{"compound": "CsRbTe3(110) surface", "space_group": "Cmc21, no. 36", "system": "13.7 Å film", "method": "r²SCAN", "ionization potential [eV]": 4.0}
{"compound": "RhTeBr", "space_group": "P3m1", "system": "sheet, 3 layers", "method": "HSE06+D3(BJ)", "remark": "doubtful", "ionization potential [eV]": 4.6}
{"compound": "WSSe", "space_group": "Pmma, no. 51", "system": "freestanding sheet, 2 layers", "method": "HSE12s", "ionization potential [eV]": 5.5}
{"compound": "tantalum(III) nitride (TaN)", "space_group": "I41md, no. 109", "system": "(110)-oriented surface, 13.3 Å film", "method": "GGA-PBEsol", "ionization potential [eV]": 3.3}